{"compound": "GdInO3(11-20) (P63cm)/MoTe2(0001) (P63/mmc) interface", "method": "r2SCAN+rVV10 with HSE06 band edges", "remark": "4f levels left out", "VBO (GdInO3 relative to MoTe2) [eV]": -1.30, "CBO (GdInO3 relative to MoTe2) [eV]": 1.03}
{"compound": "P-3m1 CaI2(0001) on Fd-3m Si(111)", "method": "r2SCAN+rVV10 with HSE06 band edges", "VBO (CaI2 relative to Si) [eV]": -1.82, "CBO (CaI2 relative to Si) [eV]": 1.34}
{"compound": "SiSe2(010) (Ibam)/ZnSe2(110) (Pa-3) interface", "method": "r2SCAN+rVV10 with HSE06 band edges", "VBO (SiSe2 relative to ZnSe2) [eV]": -1.06, "CBO (SiSe2 relative to ZnSe2) [eV]": -0.0585}
{"compound": "BaTiO3(110) (P4mm)/HfO2(110) (Fm-3m) interface", "method": "r2SCAN+rVV10 with HSE06 band edges", "VBO (BaTiO3 relative to HfO2) [eV]": -0.305, "CBO (BaTiO3 relative to HfO2) [eV]": -2.45}